Computed values

- Ti2IrAl5 (C222, no. 21): r2SCAN phonon-limited resistivity at 300 K 46.3 μΩ cm
- Ag2Cu5Al (I4/mmm), on the lattice of Ag2Zn5Al: r2SCAN phonon-limited resistivity at 300 K 8.3 μΩ cm
- V2Cu (Fmmm, no. 69): PBEsol phonon-limited resistivity at 300 K 18.5 μΩ cm
- Pt2CuAl3 (P-3m1): PBEsol phonon-limited resistivity at 300 K 13.3 μΩ cm